DFT results

Q: What does HSE06+D3(BJ) give for C16H15 (P-1, no. 2) (at 1.5 GPa) (remark: doubtful: the cell isn't fully relaxed)?
A: The calculated band gap is 1.70 eV.

Q: What does PBEsol give for La2Ta2C3 (C2/m, no. 12)?
A: The average volume per atom is 17.0 Å³ per atom.

Task: estimate the r2SCAN result for Fe4Co8Ga3Si (Pm-3m, no. 221).
Answer: magnetic moment per atom 1.32 μB/atom

Q: What does r2SCAN give for Ni3AgIn4 (Im-3m, no. 229) (shear strain of +1.5% between the [001] and [110] directions)?
A: The D(E) averaged from about 0.2 eV below to about 0.2 eV above EF is 0.363 states/eV per atom, the elastic strain energy is 0.481 meV/atom and the shear stress is 0.744 GPa.

Q: What does r2SCAN give for MgHgZn2Te4 (Amm2, no. 38) (under biaxial strain of -1% in the (010) plane)?
A: The average volume per atom is 31.1 Å³ per atom.

Task: estimate the PBEsol result for Ni3Pd (I4/mmm) (spins ferromagnetic).
Answer: a-axis length 3.589 Å, c 14.33 Å, crystallographic density Dx 10.17 g cm⁻³ and nearest-neighbor distance averaged over all atoms 2.535 Å

Task: estimate the SCAN+rVV10 result for FePtPdCu (F-43m, no. 216).
Answer: D(E) averaged from about 0.2 eV below to about 0.2 eV above EF 0.579 states/eV per atom, mean Fermi velocity ⟨vF⟩ 4.059 10⁵ m/s, spin polarization around the Fermi energy -61.86 % and maximum local spin moment 3.416 μ_B

Task: estimate the r2SCAN result for InV4Cu3O12 (Im-3, no. 204).
Answer: crystallographic density Dx 6.047 g cm⁻³, nearest-neighbor distance averaged over all atoms 1.958 Å, a-axis length 7.275 Å and average In-site bond length (12 nearest neighbors) 2.533 Å

Q: What does HSE06 give for Sc4RhCu3 (P4/mmm)?
A: The average volume per atom is 17.2 Å³ per atom.

Task: estimate the PET-OMat-S (machine-learned potential) result for Cs2Cu2ZrTe4 (C222, no. 21) (under biaxial strain of -1.5% in the (001) plane).
Answer: average volume per atom 33.9 Å³ per atom

Task: estimate the PET-MAD-S 1.6 (machine-learned potential) result for WSiC2 (R3m) (+1.6% uniaxial strain along [1-100]).
Answer: average volume per atom 11.5 Å³ per atom

Q: What does PBEsol give for a nanosheet of InB3N2P2?
A: The mean 2D Young's modulus is 122.0 N/m.

Q: What does r2SCAN give for Ti5MoRh4 (P4/mmm, no. 123)?
A: The a-axis length is 3.131 Å, the c is 15.22 Å, the crystallographic density Dx is 8.310 g cm⁻³ and the nearest-neighbor distance averaged over all atoms is 2.659 Å.

Task: estimate the HSE06+D3(BJ) result for C14H12N2Te4 (P-1, no. 2) (at 2 GPa).
Answer: calculated band gap 0.00 eV

Q: What does LDA give for a nanosheet of CdBr2?
A: The ionisation energy is 7.43 eV.

Task: estimate the vdW-DF-cx result for CoNiCu (P4/nmm, no. 129).
Answer: D(E) averaged from about 0.2 eV below to about 0.2 eV above EF 0.919 states/eV per atom, spin polarization around the Fermi energy -62.03 % and maximum local spin moment 1.616 μ_B